β-Ga2O3, Zn at the Ga position (Zn_Ga), most favourable atomic arrangement for each defect charge by HSE (remark: not checked against measurements) => relaxation volume ΔV_rel of the -1 charge state, Fermi energy at the valence band edge 4.2 Å^3, relaxation volume in charge state -1 with the Fermi level at the conduction band minimum -3.2 Å^3, rate of change of the formation energy with equibiaxial tensile strain in (001), charge -1, Fermi level at the top of the valence band -73 meV/%, first derivative of the defect formation energy with respect to tensile strain, [100] uniaxial stress, q = -1, Fermi level pinned at the top of the valence band -17 meV/%
dissociation of adsorbed CH3CH into adsorbed CH3C and H on Ni(111) by harmonic transition-state theory on rev-vdW-DF2 (remark: this method missed its lab check on barriers) => log10 of the forward rate constant in s⁻¹ at 200 °C 12.3, log10 of the forward rate constant in s⁻¹ at 300 °C 12.5, log10 of the forward rate constant in s⁻¹ at 400 °C 12.6, log10 of the reverse reaction rate per site in s⁻¹ at unit coverages and 300 °C 6.2
clean NiAl(110), O atom (in C2H3O; bonded to C, and to Al of the surface; accepting an H bond from O) of reacted acetic acid (split into C2H3O (on Al and Ni) and OH (on Al and Ni)), at a coverage of 1.08/nm² by r2SCAN ΔSCF on r2SCAN+rVV10 geometries (remark: its lab check passed, but had no case like this; other products may be lower) => Fermi-referenced O 1s XPS binding energy calibrated to a single measured peak 531.42 eV
the reaction Ta((CH3)3CN)(N(CH3)2)2* → Ta((CH3)3CN)(N(CH3)2)* + N(CH3)2* on Al-terminated Al3Ta(110) by RPBE//rev-vdW-DF2 (remark: this method puts whole depositions too far uphill) => ΔE_rxn (species adsorbed separately) -0.49 eV
amorphous In-Ga-Zn oxide (In:Ga:Zn = 3:1:2), O atom (bonded to 1 In and 2 Zn; 3.07 Å from the defect) at an O vacancy holding one H (charge +1; as H on metal; the missing O was bonded to 1 In, 1 Ga and 2 Zn; nearest metals Zn at 2.0 Å, Zn at 2.0 Å, In at 2.5 Å, Ga at 2.9 Å and Ga at 3.2 Å) by HSE06 on r2SCAN geometries (remark: such values missed their lab check; a learned potential made the glass; the sign means little, as η is near 1) => ¹⁷O NMR quadrupolar coupling parameter C_Q 4.62 MHz
gas-phase reaction Si(OiPr)4 → SiH(OiPr)3 + Me2CO by ωB97M(2)//PBE0-D3(BJ) (remark: not checked against measurements) => enthalpy change of the reaction at 298 K 174.2 kJ/mol
dangling bond of Si3≡C• type near the SiO2 interface with both polar faces of 4H-SiC (model 2), 1.0 Å into the 4H-SiC from interface 2, the C face, (000-1), of 4H-SiC against SiO2, Fermi level at the VBM of 4H-SiC, against H2 molecules by r²SCAN (remark: one site in one model; not checked against measurements) => defect formation energy with the hydrogen-passivated site as the starting structure, charge 0 1.98 eV, defect formation energy with the hydrogen-passivated site as the starting structure, charge -1 3.20 eV
an extra Zn atom in amorphous SiO2 with one OH group to six Si, Fermi level at mid-gap by r²SCAN (remark: not checked against measurements; the glass is a bond-switching model; no lower charge was tried) => charge state with the lowest formation energy 0.00 e
ClF3 on an amorphous Al2O3 film surface with [OH] = 7.2 nm⁻², coverage 0.90 per nm², reacted: split into OFCl (with O from the surface, unbound) and 2 × F (on Al), 2 Cl-F bonds opened by RPBE-D3//r2SCAN+rVV10 (remark: not checked against measurements; one small patch, and a learned potential made the glass; the surface is metastable, as it has a lower form; other products may be lower) => E_ads for reactive adsorption from the gas phase (negative if exothermic) -2.28 eV
Ir(EtCp)(cod) adsorbed on Ir(111) precovered with 5.6 NH per nm², 1.61 nm² cell, cod: 1,5-cyclooctadiene by rev-vdW-DF2 (remark: the layer has a lower arrangement that the search missed; the search may have missed a lower arrangement of the layer) => maximum C-C bond length within the adsorbate 1.54 Å, longest Ir-C bond length in the adsorbate 2.29 Å
one Ni atom on substrate-free graphene with a hexagonal six-atom vacancy whose 6 undercoordinated edge atoms are exchanged for O by rev-vdW-DF2 on r2SCAN+rVV10 geometries (remark: the same calculation in r2SCAN+rVV10 missed its lab check; the saddle is unconfirmed) => ETS (through-sheet penetration, free atom = 0) -0.31 eV, energy change from an adatom on the pristine sheet to the transition state for crossing the sheet 1.20 eV
solid HgBr2, molecular crystal, space group Cmc21, 2 formula units per primitive cell by rev-vdW-DF2 (remark: this method missed its lab check on differences between like compounds) => vibrational zero-point energy of the vapour relative to the solid -0.9 kJ/mol
SiHCl3 adsorbed on Ni/Si-terminated NiSi(111) precovered with 2.6 Si per nm², 1.16 nm² cell by rev-vdW-DF2 => longest Cl-Si bond length in the adsorbate 2.05 Å, Si–H bond distance in the adsorbate 1.48 Å
amorphous gallium-zinc oxide (1:2 Ga:Zn), Zn atom (bonded to 4 O; 2.50 Å from the defect) at an O vacancy holding one H (charge +1; as H on metal; the missing O was bonded to 2 Ga and 1 Zn; nearest metals Ga at 1.8 Å, Zn at 1.9 Å, Zn at 2.5 Å, Ga at 3.2 Å and Zn at 3.6 Å) by r²SCAN (remark: not checked against measurements; a learned potential made the glass; includes a lasting rearrangement of the glass; without the cell's charged background, about 0.2 eV higher per unit of positive charge; with the core hole its sign may differ) => initial-state contribution to the Zn 1s binding energy shift from the average over Zn atoms in the defect-free film 0.68 eV, defect-induced initial-state shift in the Zn 1s binding energy of the same atom 0.63 eV
gaseous RuH2(CO)⁻, doublet, anion of: carbonyldihydridoruthenium by ωB97X-D3(BJ) => zero-point energy EZP 0.510 eV, ω_min (harmonic) 213 cm^-1, highest vibrational frequency in the harmonic approximation 2060 cm^-1
amorphous In-Ga-Zn oxide (In:Ga:Zn = 1:1:2), O atom (bonded to 2 In and 2 Zn; 2.71 Å from the defect) at an O vacancy holding one H (charge +1; as H on metal; the missing O was bonded to 1 In, 1 Ga and 2 Zn; nearest metals Zn at 1.9 Å, Zn at 1.9 Å, In at 2.3 Å, Ga at 2.9 Å and Ga at 3.6 Å) by HSE06 on r2SCAN geometries (remark: such values missed their lab check; a learned potential made the glass) => ¹⁷O NMR quadrupolar coupling parameter C_Q -1.89 MHz
2-atom rhodium cluster supported on the bare (10-10) surface of wurtzite ZnO, minimum-energy surface-parallel geometry by r2SCAN+rVV10 => closest Rh···Rh contact within the cluster 2.31 Å, distance to the nearest surface O atom 2.10 Å, total Bader charge of the cluster 0.28 e, net spin magnetisation of the cluster by Hirshfeld partitioning 3.6 μB, cluster/support interaction energy with the isolated cluster kept at its adsorbed geometry (positive for attraction) 3.92 eV
one N atom replacing one O atom in amorphous In-Ga-Zn oxide (In:Ga:Zn atomic ratio 1:4:1), site: O, original coordination: 2 Ga (1.81, 1.91 Å) + 1 In (2.12 Å), Fermi level: CBM, reference states: ½N2 and ½O2 by DD-PBE0 (remark: a learned potential made the glass; not checked against measurements, and a related check on crystals missed; a single hole may be bound too weakly; one site in one model) => E_f (q = 0) 4.65 eV
interstitially incorporated W in amorphous NbN, relaxation started from the biggest holes in the network, averaged over sites by r²SCAN (remark: not checked against measurements; a learned potential made the glass; the glass settled further at some sites) => heat of solution relative to bulk W 1.40 eV
Si(100)-(2×1), with one OH and one H on each dimer, and every OH on the same side of the row, Ta atom (bonded to 5 N, and to O of the surface) of intact adsorbed Ta(NMe2)5, coverage 0.85 per nm² by HSE06 ΔSCF on r2SCAN+rVV10 geometries (remark: its lab check passed, but had no case like this; its calibration, in a metal, may not carry over; less sure for a transition metal in a compound) => EB(Ta 4f7/2) (adsorbate-free surface E_vac = 0, calibrated to one experimental line) 28.92 eV
gas-phase dissociative ionization e⁻ + SnF(dmamp) → Sn(dmamp)⁺ + F + 2 e⁻, dmamp: 1-dimethylamino-2-methyl-2-propoxo by B2GP-PLYP-D3(BJ)//ωB97X-D3(BJ) (remark: not checked against measurements) => reaction threshold energy from thermochemistry at 0 K 10.71 eV
CH3F adsorbed at the Al-terminated γ-TiAl(110) surface by rev-vdW-DF2 (remark: this method missed its lab check) => adsorption energy ΔE_ads (exothermic negative) -0.27 eV, formation energy relative to CH4(g), HF(g) and H2(g) 0.84 eV
monoclinic (P21/c) HfO2 with Sm on 12.5% of the cation sites and compensating vacancies on 3.12% of the O sites, stress-free, one quasi-random Hf28Sm4O62 cell by HSE => mean static dielectric constant at fixed strain 17.3, smallest eigenvalue of the static εr tensor at zero strain change 15.1, intermediate principal static dielectric constant at constant strain 17.6, largest principal static dielectric constant at fixed strain 19.2
cubic LuH2, cell and coordinates from the r²SCAN meta-GGA by r2SCAN+SOC + Boltzmann transport with a constant relaxation time (remark: the same calculation in r2SCAN missed its lab check on Hall coefficients for a constant mean free path) => ordinary RH at 295 K (low-field limit, negative if electron-like) 0.024 ×10⁻¹⁰ m³/C